Computed values

r2SCAN+rVV10 gives Cs4EuBr6 in #167 a shortest Eu–Br bond length of 3.01 Å and a shortest Cs–Br bond length of 3.56 Å.